First-principles data

When the gas-phase reaction CdF → Cd + F is calculated with ωB97M(2)//PBE0-D3(BJ), the bond dissociation enthalpy at 298 K is 247.5 kJ/mol.
We ran LDA on wurtzite GaN with La on 16.7% of the cation sites ((0001) film at +2% biaxial strain, one quasi-random Ga40La8N48 cell, lowest unconstrained path found for polarization reversal in 48 formula units) (remark: not checked against measurements) and found that its switching barrier is 65.1 meV per formula unit.
We ran HSE06 ΔSCF on r2SCAN+rVV10 geometries on a C atom (in C5H5Mg; bonded to H, 2 C and Mg; one of 5 alike) of the adsorbed product of the step O-H* + MgCp2 → O-Mg(C5H5)* + CpH on (0001)-oriented α-Al2O3 with its surface hydroxylated to 15.3 bridging OH per nm² (surface coverage 0.73 nm⁻²) (remark: not checked against measurements; the product may have lower forms) and found that its core-level C 1s binding-energy shift (relative to C bonded to H, 2 C and Mg in gaseous MgCp2) is -1.82 eV.
When Sb on In's site in ZnInGaO4 (R3m) (ordered model, charge +2) is calculated with HSE06, the on-site force constant of Sb (softest direction) is 27.0 eV/Å², the on-site force constant of Sb (intermediate direction) is 38.1 eV/Å² and the on-site force constant of Sb (stiffest direction) is 38.8 eV/Å².
When gaseous SnCl3(OH)⁻ (doublet, anion of: trichloro(hydroxo)tin) is calculated with ωB97X-D3(BJ), the highest Hirshfeld spin population on one Cl atom is 0.20 and the Hirshfeld spin population on the hydroxo ligand is 0.05.
We ran PBEsol on TiO2 (anatase, 16 f.u.) with 4 of the O sites occupied by F and 1 of the Ti sites vacant (relaxed to zero stress, lowest-energy configuration sampled, SG C2, axes as in ideal anatase, a ≤ b) (remark: not checked against measurements; includes local shifts around the defects) and found that its mean polar displacement of Ti along a is 0.005 Å, its mean polar displacement of Ti along b is 0.005 Å, its mean polar displacement of Ti along c is 0.000 Å and its ionic polarization from formal charges is 1.6 μC/cm².
When an isolated pair of neutral W atoms (lowest electronic state found, spin-unrestricted) is calculated with scalar-relativistic r2SCAN, the expectation value of S² (1 Å apart) is 0.65, the expectation value of S² (1.1 Å apart) is 0.63, the expectation value of S² (1.2 Å apart) is 0.61, the expectation value of S² (1.3 Å apart) is 0.58, the expectation value of S² (1.4 Å apart) is 0.49 and the expectation value of S² (1.5 Å apart) is 0.35.
We ran r2SCAN+rVV10 on one triplet O2 molecule in OSG (SiCOH) with a Si-CH2-Si to Si-O-Si ratio of 1:3 (Si32C16O48H32 cell) (at one cell's bottleneck, in a ring of 8 Si, 2 C and 6 O atoms, centred 2.11 Å from the nearest atom of the undisturbed glass, closest contact O to H 2.23 Å, at the transition state) (remark: the glass is a bond-switching model; the search can miss sites where the gas takes an electron or reacts) and found that its Bader charge of the molecule is -0.04 e, its share of the free molecule's spin that stays on it is 0.98, its bond length in the molecule is 1.223 Å, its largest displacement of an atom of the glass is 0.45 Å and its strain energy of the glass is 0.22 eV.
We ran HSE06 on r2SCAN geometries on an O atom (neighbours Ga at 1.94 Å (which has 5 O), In at 2.20 Å (5 O), In at 2.23 Å (6 O); H at 1.81 Å; 1.81 Å from the defect) with the most spin in its sphere at an O vacancy holding two H (charge +1; as two H on metals; the missing O was bonded to 1 In and 2 Ga; nearest metals Ga at 1.8 Å, In at 2.4 Å, In at 3.1 Å, Ga at 3.3 Å and Ga at 3.4 Å) in amorphous indium gallium oxide with an atomic In:Ga ratio of 1:2 (remark: a learned potential made the glass; this form is never the stable one in HSE06) and found that its net s spin on the atom (in its PAW sphere) is 0.014 electrons and its net p spin on the atom (in its PAW sphere) is 0.359 electrons.
We ran r2SCAN+rVV10 on a C atom (bonded to 3 H and N; C-N 1.42 Å; one of 2 alike) of intact adsorbed ZrCp(NMe2)3 on Ru(0001), with a quarter layer of O in hcp hollows (2×2) (coverage 0.99 per nm²) and found that its shortest bond length C-H is 1.09 Å, its longest bond length C-H is 1.16 Å and its height above the adsorbate-free surface's top heavy atom is 1.6 Å.
We ran r²SCAN on an O atom (bonded to 3 In and 1 Zn; 3.45 Å from the defect) at interstitial H (charge -1; as a hydroxyl; nearest metals Zn at 2.5 Å, Zn at 2.6 Å, In at 2.6 Å, In at 2.6 Å and In at 2.8 Å) in amorphous indium zinc oxide with an atomic In:Zn ratio of 2:1 (remark: not checked against measurements; a learned potential made the glass; it may ionize in a larger cell; metals trap two of the electrons, and in HSE06 such forms are almost never as stable as charge +1; includes a lasting rearrangement of the glass; without the cell's charged background, about 0.2 eV higher per unit of positive charge; with the core hole its sign may differ) and found that its initial-state O 1s binding-energy shift (relative to its element's mean in the defect-free film) is 0.38 eV and its initial-state O 1s binding-energy shift (relative to the same atom without the defect) is 0.07 eV.
We ran CCSD(T)//PBE0-D3(BJ) on the gas-phase reaction RhCl2 → RhCl + Cl (remark: not checked against measurements; spin-orbit coupling is treated only roughly; the program warned about an electronic state) and found that its bond dissociation enthalpy at 298 K is 263.6 kJ/mol.
When wurtzite GaN with Ca on 4.17% of the cation sites and Ti on 4.17% of the cation sites (stress-free, one quasi-random Ga44Ca2Ti2N48 cell) is calculated with r2SCAN+rVV10 (remark: this method missed its lab check), the optical permittivity perpendicular to c is 5.56 and the optical permittivity along c is 5.74.
When the reaction [CHO2]* + MoCl5 → Cl* + [CHO2]MoCl4* at a full inhibitor layer of HCOOH (bound by HCOOH → CHO2* + ½ H2; 7.4 per nm²) on bare W(110) (1.48 nm² cell) is calculated with optB88-vdW//r2SCAN+rVV10 (remark: not checked against measurements), the transition-state energy (relative to the separated reactants) is -0.45 eV, the activation barrier (from the adsorbed state) is 1.44 eV and the reaction energy (from the separated reactants to the adsorbed products) is -1.33 eV.
When Si (Fd-3m) with B on 1.85% of the Si sites (9.2×10²⁰ cm⁻³) (periodic array of neutral dopants, at the undoped r2SCAN lattice, no spin-orbit coupling) is calculated with r²SCAN (remark: the same calculation in HSE06 missed its lab check), the optical effective mass (undoped host with as many holes in rigid bands) is 0.372 m_e and the unscreened plasma energy (undoped host with as many holes in rigid bands) is 1.85 eV.
When tetrakis(dimethylamido)zirconium adsorbed on a full inhibitor layer of aniline (bound by aniline → C6H6N* + ½ H2; 4.5 per nm²) on pristine (100) surface of TiN (1.78 nm² supercell, gas pressure 10 Pa) is calculated with transition-state theory on r2SCAN+rVV10 (remark: not checked against measurements; its electronic state is in doubt; with estimated vibrations), the log10 of the equilibrium fractional coverage by the intact molecule, ignoring reactions (250 °C) is -9.3.
We ran ωB97X-D3(BJ) on the transition state for the gas-phase protolysis reaction Al(CH3)2Cl + CH3OH → Al(CH3O)(CH3)Cl + CH4 (on the singlet surface) and found that its Al-C distance (breaking bond) is 2.11 Å, its Al-C Mayer bond order (breaking bond) is 0.68, its H-O distance (breaking bond) is 1.20 Å, its H-O Mayer bond order (breaking bond) is 0.45, its Al-O distance (forming bond) is 1.85 Å and its Al-O Mayer bond order (forming bond) is 0.67.
When one N2 molecule in borophosphosilicate glass with three B and two P to 14 Si (modelled as Si28B6P4O75) (at one cell's bottleneck, in a ring of 4 Si, 1 B, 2 P and 7 O atoms, centred 1.9 Å from the nearest atom of the undisturbed glass, closest contact N to O 2.45 Å) is calculated with PBE0-D3(BJ) on r2SCAN+rVV10 geometries (remark: not checked against measurements; the glass is a bond-switching model), the barrier to permeation (highest point of the easiest path through the glass, relative to the free gas) is 1.55 eV and the barrier to diffusion (highest point of the easiest path through the glass, relative to the lowest site) is 1.82 eV.
We ran CCSD(T)//ωB97X-D3(BJ) on the gas-phase dissociative electron attachment e⁻ + Ti(OiPr) → Ti + OiPr⁻ (remark: not checked against measurements; a ground state's spin is unsure) and found that its thermochemical threshold energy at 0 K is 2.18 eV.
When a Cr-on-Ga substitution in monoclinic gallium oxide (charge 0, spin 3/2, on the Ga site with 6 O at a mean 2.00 Å, about Cs symmetry, nucleus: Cr with 6 O at 1.96 to 2.04 Å, part of the defect and with the most spin) is calculated with HSE06, the net spin on the atom (in its Voronoi cell) is 2.858 electrons, the net s spin on the atom (in its PAW sphere) is 0.023 electrons, the net p spin on the atom (in its PAW sphere) is 0.027 electrons and the net d spin on the atom (in its PAW sphere) is 2.830 electrons.
When Rh grown pseudomorphically on Fe(110) (film thickness of 3 monolayers) is calculated with r2SCAN+rVV10, the work function is 5.28 eV, the shortest distance from the first layer to substrate Fe is 2.55 Å, the Bader charge per atom of the first layer is -0.20 e, the magnitude of the top layer's Hirshfeld spin moment per atom is 0.73 μB and the top layer's d-band centre relative to the Fermi level is -2.18 eV.
When an ordered alloy with Ga on 1 of 4 In sites in InP (F-43m) (neutral In3GaP4 cell of symmetry P-43m, in tension along [111], other stresses relaxed) is calculated with r²SCAN, the volume change (at 1% tensile strain) is 0.6 %, the volume change (at 2.5% tensile strain) is 1.5 %, the volume change (at 5% tensile strain) is 3.0 %, the volume change (at 7.5% tensile strain) is 4.7 %, the volume change (at 10% tensile strain) is 6.5 % and the volume change (at 12.5% tensile strain) is 8.6 %.
We ran r2SCAN+rVV10 on vacancy-compensated Y-doped ZrO2 (monoclinic, P21/c) with 12.5% Y on cation sites and 3.12% vacancies on O sites (fully relaxed, single Zr28Y4O62 SQS) and found that its shortest edge of the pseudocubic cell is 5.178 Å, its middle edge of the pseudocubic cell is 5.237 Å and its longest edge of the pseudocubic cell is 5.329 Å.
When slip by 1/6[11-2] on the (111) plane in aluminum arsenide (AlAs) (No. 216) (glide set, 3% tensile strain normal to the slip plane, including the work done against the constant normal stress) is calculated with HSE06 on r2SCAN geometries (remark: not checked against measurements), the unstable stacking fault energy (relaxed only along the normal) is 1258 mJ/m² and the fault energy after the whole slip (relaxed only along the normal) is 15.2 mJ/m².
When Ge-doped m-Hf0.5Zr0.5O2 (P21/c), 3.12 cat% Ge (fully relaxed, single Zr16Hf15GeO64 SQS) is calculated with HSE06 (remark: not checked against measurements), the shortest edge of the pseudocubic cell is 5.129 Å, the middle edge of the pseudocubic cell is 5.162 Å and the longest edge of the pseudocubic cell is 5.327 Å.
We ran r2SCAN+rVV10 on the etch step (*Si)2SiBr2 + Br(g) → (*Si)SiBr3 + *Si• (Br• breaking the Si-Si back bond; once the site has reacted with 1 Br2) on mono-Br-terminated Si(100)-(2×1) (one Br bonded to each dimer atom) (lateral cell area of 1.18 nm²) (remark: not checked against measurements; includes the strain of a crowded layer; one ligand starts as a bridge to another atom; other bonds change too; without the halogen atom's spin-orbit coupling) and found that its reaction energy (from the separated reactants to the product) is -0.68 eV.
When an isolated neutral Mg–Se atom pair (lowest electronic state found, unrestricted calculation) is calculated with scalar-relativistic r2SCAN, the net number of unpaired spins (0.2 Å apart) is 2, the net number of unpaired spins (0.25 Å apart) is 2, the net number of unpaired spins (0.3 Å apart) is 2, the net number of unpaired spins (0.35 Å apart) is 0.00, the net number of unpaired spins (0.4 Å apart) is 0.00 and the net number of unpaired spins (0.45 Å apart) is 0.00.
We ran optB88-vdW on rev-vdW-DF2 geometries on an ordered monolayer of the carboxylic acid C9H18O2 (R-COOH → RCOO* + ½ H2, R = octyl) on Ta(110) (clean surface) (remark: not checked against measurements; a small difference, which magnifies errors; at one density or more, a carboxylate has bent over, and binds through its carbon too) and found that its reaction energy per added molecule (on going from 3.72 to 4.35 per nm², negative if favourable) is -3.4 eV and its reaction energy per added molecule (on going from 4.35 to 5.21 per nm², negative if favourable) is -1.7 eV.
We ran r²SCAN on copper (Cu) (No. 225) (relaxed (111)[11-2] shear, constant hydrostatic P = 8 GPa, stress and strain measured from the pressurized state) and found that its shortest Cu-Cu distance (among the unstrained crystal's neighbours, at the highest stress) is 2.45 Å and its longest Cu-Cu distance (among the unstrained crystal's neighbours, at the highest stress) is 2.62 Å.
When an As-on-Ge substitution in alpha-germanium telluride is calculated with r2SCAN+rVV10 with HSE06 band edges (remark: spin-orbit coupling matters here, and is left out; this method missed its lab check), the transition level above valence band (+1/0) is 0.61 eV and the transition level below conduction band (+1/0) is 0.11 eV.
When a ferroelectric o-phase (Pca21) Hf0.5Zr0.5O2 (001) layer between two grounded Mo (110) contacts (8 cation planes thick, ordered alloy, bcc Mo strained to fit the film, abrupt single-domain model, polarization counted from cubic fluorite, with W in place of all the outermost cations and 1 O added for each outermost cation at its top interface, polarized away from the top interface, at the interface that the polarization points toward) is calculated with r2SCAN+rVV10 (remark: not checked against measurements; the film became distorted at an interface; the film reconstructed here), the areal density of contacts from the film's O to the electrode's Mo is 11.4 per nm², the shortest length of contacts from the film's O to the electrode's Mo is 2.11 Å, the mean length of contacts from the film's O to the electrode's Mo is 2.17 Å, the areal density of contacts from the film's Hf to the electrode's Mo is 13.9 per nm², the shortest length of contacts from the film's Hf to the electrode's Mo is 2.79 Å and the mean length of contacts from the film's Hf to the electrode's Mo is 3.30 Å.
We ran r2SCAN on r2SCAN+rVV10 geometries on one NH3 molecule in a-SiOCN containing 11 at.% H (Si40O40N18C10H14 cell) (most stable site in a single supercell, center 2.4 Å from the nearest unperturbed host atom, shortest guest–host distance d(H–O) = 2.04 Å) (remark: not checked against measurements; the glass is a bond-switching model) and found that its solution energy (from the free gas, negative if bound) is -0.57 eV.